{"formula": "Ta₂NbW₃C₃", "sg": "P3m1", "xc": "PET-OMat-S (machine-learned potential)", "energy of formation [eV per atom]": -0.34}
{"formula": "BaS₂", "sg": "Immm", "xc": "RPA@r²SCAN", "energy of formation [eV per atom]": -1.75}
{"formula": "Ca₂CdI₂Br₄", "sg": "C2/m", "xc": "LDA", "energy of formation [eV per atom]": -1.89}
{"formula": "Si3Ge3N8", "sg": "R-3m", "xc": "r²SCAN", "energy of formation [eV per atom]": -0.61}
{"formula": "KAgO₂", "sg": "C2/c", "xc": "TM", "energy of formation [eV per atom]": -0.71}
{"formula": "CdMnTe₂", "sg": "Pmm2", "xc": "MACE-MPA-0 (machine-learned potential)", "remark": "not the ground state", "energy of formation [eV per atom]": -0.32}
{"formula": "Ca₂BN₂H", "sg": "R3̄m", "xc": "HSE", "energy of formation [eV per atom]": -1.03}
{"formula": "Ag2ZnSiSe4", "sg": "I-4", "xc": "LDA", "energy of formation [eV per atom]": -0.33}
{"formula": "KNbS₂", "sg": "P6̄m2", "xc": "SCAN", "remark": "doubtful: it includes the strain energy of another functional's geometry", "energy of formation [eV per atom]": -1.42}
{"formula": "Mg₂AlGeP", "sg": "P2₁/m", "xc": "PET-OMAD-S (machine-learned potential)", "energy of formation [eV per atom]": -0.31}
{"formula": "WMoIrNi", "sg": "Pmmm", "xc": "r²SCAN", "energy of formation [eV per atom]": -0.12}
{"formula": "Ga3AlSbAs3", "sg": "P3m1", "xc": "r²SCAN", "energy of formation [eV per atom]": -0.41}